DFT results

collision theory for hard spheres 5 Å across predicts that the gas-phase ligand-exchange reaction TaI₅ + Al(CH₃)₃ → Ta(CH₃)I₄ + Al(CH₃)₂I (remark: not checked against measurements; no saddle was found, and the real rate may be far lower; one step's saddle wasn't found in DFT) has a log10 of an upper limit on the rate constant (cm³ molecule⁻¹ s⁻¹) at 100 °C in the high-pressure limit of -9.6, a log10 of an upper limit on the rate constant (cm³ molecule⁻¹ s⁻¹) at 200 °C in the high-pressure limit of -9.5, a log10 of an upper limit on the rate constant (cm³ molecule⁻¹ s⁻¹) at 300 °C in the high-pressure limit of -9.5 and a log10 of an upper limit on the rate constant (cm³ molecule⁻¹ s⁻¹) at 400 °C in the high-pressure limit of -9.4.